AlN, nitrogen-site vacancy neighboring a hafnium dopant on an aluminum site (V_N–Hf_Al), charge -1, spin 1/2, about C1 symmetry, nucleus: Al with 4 N at 1.87 to 1.90 Å, 5.28 Å from the atom with the most spin
functional: PBEsol on HSE06 geometries
remark: the isotropic part lacks core polarization
a_iso(²⁷Al): 29.7 MHz
b(²⁷Al) = (A∥ − A_iso)/2: 1.98 MHz

alpha-Al2O3 in R-3c, molybdenum dopant on an aluminum site (Mo_Al), charge 0, spin 3/2, about C3 symmetry, nucleus: Al with 6 O at 1.85 to 2.00 Å, 3.53 Å from the atom with the most spin, mean of 3 alike
functional: PBEsol on HSE06 geometries
remark: the isotropic part lacks core polarization
a_iso(²⁷Al): 7.07 MHz
b(²⁷Al) = (A∥ − A_iso)/2: 0.76 MHz